| formula | symmetry | method | result |
|---|---|---|---|
| Ir4Ni3PdGe3Si5 | Pm | DFT (PBEsol) | mean bond length at the Ni site for 10-fold coordination 2.583 Å; mean bond length at the Pd site for 10-fold coordination 2.635 Å |
| monoclinic Ge1 Ni4 Si3 | #6 | DFT (PBEsol) | mean bond length at the Ni site for 10-fold coordination 2.482 Å |
| monoclinic Co1 Ge2 Ni1 Pd2 Si2 | #6 | DFT (PBE) | mean bond length at the Ni site for 10-fold coordination 2.663 Å; mean bond length at the Pd site for 10-fold coordination 2.650 Å |
| NiPd3GeSi3 | Pm | DFT (PBEsol) | mean bond length at the Ni site for 10-fold coordination 2.570 Å; mean bond length at the Pd site for 10-fold coordination 2.647 Å |